We ran LAK on r2SCAN geometries on an O atom (of a hydroxyl; neighbours Zn at 2.15 Å (which has 5 O), In at 2.21 Å (6 O), In at 2.31 Å (5 O); H at 0.967 Å; 0.97 Å from the defect) at interstitial H (charge -1; as a hydroxyl; nearest metals Zn at 2.6 Å, In at 2.7 Å, In at 2.7 Å, Ga at 3.0 Å and Ga at 3.3 Å) in amorphous InGaZnO4 of low density (5.24 g/cm³) (remark: such values missed their lab check; a learned potential made the glass; metals trap two of the electrons, and in HSE06 such forms are almost never as stable as charge +1; includes a lasting rearrangement of the glass) and found that its quadrupole coupling C_Q of ¹⁷O is -6.86 MHz and its field-gradient asymmetry η is 0.16.